Calculated properties

Compound; Symmetry; Method; Remark; net spin moment [μ_B/atom]
Ca5Fe3O12; #1; DFT-r2SCAN; the magnetic order is undecided; 0.0